{"formula": "WMo2O6", "sg": "P42/mnm", "case": "temperature: 300, mass of: W, mass: 96.0", "xc": "Boltzmann equation in r²SCAN+U, with W's mass set to 96", "remark": "without scattering by spins", "average lattice thermal conductivity at room temperature (BTE, r2SCAN+U) with the atomic mass of one element changed [W/(m K)]": 28.08, "lattice thermal conductivity along the most conductive direction at room temperature from the Boltzmann transport equation (r2SCAN+U, atomic mass of one element changed) [W/(m K)]": 28.79, "minimum over directions of the lattice thermal conductivity κl at room temperature from r2SCAN+U Boltzmann transport with mass substitution on one element [W/(m K)]": 26.68, "ratio of highest to lowest directional lattice thermal conductivity at room temperature from the Boltzmann transport equation with r2SCAN+U and a modified atomic mass for one element": 1.08, "average κL without isotope scattering at room temperature (r2SCAN+U BTE, one element's mass changed) [W/(m K)]": 29.09, "κL along a at room temperature (r2SCAN+U BTE, one element's mass changed) [W/(m K)]": 28.79}
{"formula": "rhombohedral MoNb2Zr3C6", "sg": "No. 160", "xc": "linear response in r²SCAN", "electron-phonon coupling parameter λel-ph": 0.66}
{"formula": "monoclinic ScKBr4", "sg": "No. 13", "xc": "HSE", "calculated Eg^dir [eV]": 4.50, "calculated band-gap energy (incl. SOC) [eV]": 4.44, "theoretical density [g cm⁻³]": 3.12, "energy relative to the most stable decomposition products [meV per atom]": 29}
{"formula": "tetragonal divanadium hydride", "sg": "No. 136", "xc": "r²SCANh", "maximum on-site magnetic moment [Bohr magnetons]": 0.08, "Js [T]": 0.12}
{"formula": "MgHgAuAlO4", "sg": "P2/m", "xc": "DD-r²SCANH with spin-orbit coupling", "calculated bandgap [eV]": 1.88}
{"formula": "KErO2", "sg": "R-3m", "xc": "r²SCAN", "formation energy per atom [eV/atom]": -3.08}
{"formula": "PbSc2Te3Se", "sg": "Pnma", "xc": "r²SCAN", "calculated Eg^dir [eV]": 1.01}
{"formula": "cubic MnNi3O4", "sg": "No. 221", "xc": "r²SCAN+U", "formation energy per atom [eV/atom]": -1.38}
{"formula": "orthorhombic trifluorosulfonium tetrafluoroborate", "sg": "No. 62", "case": "(111) surface plane", "xc": "r²SCAN+rVV10", "remark": "perhaps lowered by a distortion", "surface energy [J m⁻²]": 0.10}
{"formula": "monoclinic Hg3SeS2", "sg": "No. 5", "xc": "r²SCAN", "mean atomic volume [A^3/atom]": 26.3}
{"formula": "AlF3", "sg": "P6322", "xc": "r²SCAN", "net spin moment [μB per atom]": 0.00}
{"formula": "rhombohedral S6As4O6", "sg": "No. 166", "case": "(01-15) surface plane", "xc": "r²SCAN+rVV10", "surface energy [J m⁻²]": 0.15}
{"formula": "trigonal AlSi2C2N", "sg": "No. 156", "xc": "an optimally tuned hybrid", "calculated bandgap [eV]": 2.84}
{"formula": "SrLu2O4", "sg": "Cmcm", "case": "(130) surface", "xc": "r²SCAN", "surface energy [J m⁻²]": 1.00}
{"formula": "tetragonal CoCaN", "sg": "No. 131", "xc": "r²SCAN", "bulk modulus B [GPa]": 109}
{"formula": "CoAl5Te3O18", "sg": "Cmm2", "case": "temperature: 300", "xc": "r²SCAN", "κL along c at room temperature (r2SCAN-BTE) [W/(m K)]": 29.26}